Simulation summary

Crystal & Case & Theory & Remark & Result \\
\hline
AlAs (F-43m) with Si on 6.25% of the As sites (1.4×10²¹ cm⁻³) & periodic array of neutral dopants, at the undoped r2SCAN lattice, no spin-orbit coupling & HSE06 on r2SCAN geometries & not checked against measurements & shift on doping of the lowest level into which the conduction band edge splits 0.020 eV; spectral weight of the lowest level into which the conduction band edge splits 67 %; shift on doping of the second-lowest level into which the conduction band edge splits 0.124 eV; spectral weight of the second-lowest level into which the conduction band edge splits 33 % \\
AlSb (F-43m) with Ge on 6.25% of the Al sites (1.1×10²¹ cm⁻³) & periodic array of neutral dopants, at the undoped r2SCAN+rVV10 lattice, no spin-orbit coupling & TASK on r2SCAN geometries & not checked against measurements & shift on doping of the lowest level into which the conduction band edge splits (minority spin) -0.541 eV; spectral weight of the lowest level into which the conduction band edge splits (minority spin) 16 %; shift on doping of the second-lowest level into which the conduction band edge splits (minority spin) 0.040 eV; spectral weight of the second-lowest level into which the conduction band edge splits (minority spin) 80 % \\
Fd-3m Ge_(1−x)Mn_x with x = 1.56% (6.8×10²⁰ substitutional Mn atoms per cm³) & periodic dopants in charge state q = 0, undoped lattice parameters from r2SCAN, w/o SOC, CB edge taken as Ec(L) & DFT (r2SCAN) & not checked against measurements; its carriers are neither clearly free nor bound & shift on doping of the lowest level into which the conduction band edge splits (majority spin) -0.007 eV; spectral weight of the lowest level into which the conduction band edge splits (majority spin) 12 %; shift on doping of the second-lowest level into which the conduction band edge splits (majority spin) 0.070 eV; spectral weight of the second-lowest level into which the conduction band edge splits (majority spin) 67 %; shift on doping of the third-lowest level into which the conduction band edge splits (majority spin) 0.311 eV; spectral weight of the third-lowest level into which the conduction band edge splits (majority spin) 12 % \\
GaSb (F-43m) with Zn on 3.12% of the Ga sites (5.5×10²⁰ cm⁻³) & periodic array of neutral dopants, at the undoped r2SCAN+rVV10 lattice, no spin-orbit coupling & LAK on r2SCAN geometries & not checked against measurements & shift on doping of the lowest level into which the conduction band edge splits 0.044 eV; spectral weight of the lowest level into which the conduction band edge splits 89 %; shift on doping of the second-lowest level into which the conduction band edge splits 0.255 eV; spectral weight of the second-lowest level into which the conduction band edge splits 8 % \\
Mn-doped SiGe (F-43m, 6.25% of Ge sites substituted, 1.5×10²¹ cm⁻³) & ordered alloy supercell, periodic charge-neutral doping, pristine r2SCAN lattice constants, SOC not included & DFT (r2SCAN) & not checked against measurements; its carriers are neither clearly free nor bound & shift on doping of the lowest level into which the conduction band edge splits (minority spin) -0.138 eV; spectral weight of the lowest level into which the conduction band edge splits (minority spin) 68 %; shift on doping of the second-lowest level into which the conduction band edge splits (minority spin) 0.659 eV; spectral weight of the second-lowest level into which the conduction band edge splits (minority spin) 17 % \\